Task: estimate the r2SCAN result for the recoil ejection of HCl from the surface of α-cristobalite SiO2(101) with 4.9 single silanols per nm², then modified (added HCl: 4.9 per nm²) (kick along the outward normal to the group HCl as a whole, which has no covalent bonds to the surface and whose H lies 0.34 Å below the highest atom, 1.63 nm² cell at 0 K).
Answer: H-Cl bond length within the group (before the kick) 1.34 Å, H-Cl distance at its nearest contact with the surface (before the kick) 1.98 Å, total Bader charge of the group (before the kick) -0.05 e and Bader charge of the kicked H (before the kick) 0.41 e